Calculated properties

Cd₂Hg₃S₃Se₂ (space group Imm2), (010) slab, t_film = 8.5 Å
functional: r2SCAN+D3(BJ)-ATM
γ_surf: 0.36 J/m²